Calculated properties

r²SCAN run on rhombohedral Tl₂MnS₆ [R-3] finished: signed distance to the hull of all other phases (positive above) = 35 meV atom⁻¹
r2SCAN+U run on tetragonal MnCrAsO₆ [P4₂nm] finished: density = 5.45 g cm⁻³
r2SCAN+D3 run on triclinic Ca(ClO₄)₂·4H₂O [P-1] finished: density = 2.18 g cm⁻³, signed distance to the hull of all other phases (positive above) = 34 meV atom⁻¹; vs experimental value: density 2.1 g/cm³
an optimally tuned hybrid run on β-sodium bisulfate finished: calculated band gap E_g = 10.4 eV